{"formula": "Hf3Al3C5 (0001) [P63/mmc] on top of AuSn (0001) [P63/mmc]", "xc": "r2SCAN+rVV10", "work of separation [J/m²]": 2.38, "shortest distance across [Å]": 2.39, "contact potential [eV]": -0.88}
{"formula": "TbAsO4 (100) [I41/amd] on top of Hf2N2S (0001) [P-3m1]", "xc": "r2SCAN+rVV10", "work of separation [J/m²]": 1.17, "shortest distance across [Å]": 2.12, "interface dipole [eV]": -0.43}
{"formula": "Fm-3m LaP(100) on F-43m LiAlGe(100)", "xc": "r2SCAN+rVV10", "work of separation [J/m²]": 1.48, "shortest distance across [Å]": 2.34, "interface dipole [eV]": -0.98}
{"formula": "SrF2 (111) [Fm-3m] on top of YN (100) [Fm-3m]", "xc": "r2SCAN+rVV10", "work of separation [J/m²]": 0.76, "shortest distance across [Å]": 2.39, "interface dipole [eV]": -0.49}
{"formula": "Tc (0001) [P63/mmc] on top of Si2N2O (110) [Cmc21]", "xc": "r2SCAN+rVV10", "remark": "this method failed a lab check: work of separation", "work of separation [J/m²]": 2.40}
{"formula": "KBr (100) [Fm-3m] on top of Mg2Si (110) [Fm-3m]", "xc": "r2SCAN+rVV10", "work of separation [J/m²]": 0.27, "shortest distance across [Å]": 2.69, "interface dipole [eV]": -1.81}
{"formula": "P63/mmc Sr(10-11) on Pmmn Cu3Sn(001)", "xc": "r2SCAN+rVV10", "work of separation [J/m²]": 1.87, "shortest distance across [Å]": 3.03, "contact potential [eV]": -2.05}
{"formula": "Ti3Al (10-10) [P63/mmc] on top of Bi2Se3 (0001) [R-3m]", "xc": "r2SCAN+rVV10", "remark": "this method failed a lab check: work of separation", "work of separation [J/m²]": 2.50}